First-principles data

## uncovered (111) face of CoSi2 with a terminal silicon–cobalt–silicon trilayer, surface Si atom (bonded to 3 Co and 2 Si, and to N of the adsorbate; level with the adsorbate-free surface's top heavy atom; one of 2 alike) beside reacted Sn(NMe2)4 (split into C6H18N3Sn (on Co and Si) and C2H6N (on Si)), coverage 0.91 per nm²
r2SCAN+rVV10 results
remark: other products may be lower
shortest bond length Si-Co: 2.27 Å
longest bond length Si-Co: 2.32 Å
shortest bond length Si-Si: 2.55 Å
longest bond length Si-Si: 2.62 Å
bond length Si-N (to the adsorbate): 1.90 Å